Calculated properties

We ran rev-vdW-DF2 on MoH2Cp2 adsorbed on Mo(321) precovered with 10.8 NH per nm² (1.67 nm² cell) (remark: a pose with a barely broken bond is lower; an adsorbed state may be short-lived) and found that its longest Mo-C bond length in the adsorbate is 2.34 Å, its maximum C–C bond distance in the adsorbate is 1.44 Å and its Mo-H bond length of the adsorbed species is 1.70 Å.